At the Meep, on r²SCAN+U with the gap of HSE06 level, tetragonal copper chromite (I4_1/amd) shows a wire-grid extinction ratio at 248 nm of 4.7 dB and a wire-grid transmittance at 248 nm of 84 %.

At the Meep, on r²SCAN level, cubic perovskite SrFeO3 (Pm-3m) shows a wire-grid extinction ratio at 248 nm of 3.4 dB and a wire-grid transmittance at 248 nm of 57 %.